MgHg2Zn2Te5 in Imm2 / SevenNet-0+D3(BJ) (machine-learned potential) / bulk modulus: 43 GPa